| crystal | system | theory | remark | result |
|---|---|---|---|---|
| otherwise hydrogen-covered silicon (001)-(2×1) surface with SB steps in the rebonded configuration | reaction GeCl2(g) → GeCl2* (addition to dangling bonds; the Ge atom bridges the two sites) at the two atoms of the upper terrace's last dimer (bare Si and bare Si), 4.73 nm² cell | r²SCAN+rVV10 | not checked against measurements; one of the step's bonds has already formed | adsorption energy before reaction (negative if bound) -1.39 eV |
| α-quartz SiO2(0001) with 9.7 geminal silanols per nm² | etch step (*O)2SiF2 + H2S(g) → (*O)SiF2(SH) + *OH (H2S breaking the Si-O back bond), 1.44 nm² cell | HSE06-D3(BJ)//r²SCAN+rVV10 with a CCSD(T) cluster correction | not checked against measurements | adsorption energy before reaction (negative if bound) -0.50 eV; reaction energy (from the separated reactants to the product) 0.56 eV |